Computed values

According to G0W0@ωB97X-D3(BJ)//ωB97X-D3(BJ), gaseous Cu(acac)2 (name: bis(acetylacetonato)copper) (remark: not checked against measurements) has a binding energy of occupied level 43 (counted from the highest, with levels of like energy grouped) of 16.2 eV, a binding energy of occupied level 44 (counted from the highest, with levels of like energy grouped) of 16.5 eV, a binding energy of occupied level 45 (counted from the highest, with levels of like energy grouped) of 16.7 eV, a binding energy of occupied level 46 (counted from the highest, with levels of like energy grouped) of 17.1 eV, a binding energy of occupied level 47 (counted from the highest, with levels of like energy grouped) of 18.2 eV and a binding energy of occupied level 48 (counted from the highest, with levels of like energy grouped) of 19.1 eV.